Computed values

1. Pt₅Cu₆Zn [#71]: r2SCAN meta-GGA formation energy -0.22 eV per atom
2. GeSbTe₃ [#160], two-dimensional structure, 1 monolayer: HSE06 hybrid DFT (remark: doubtful: it includes the strain energy of another functional's geometry) formation energy -0.04 eV per atom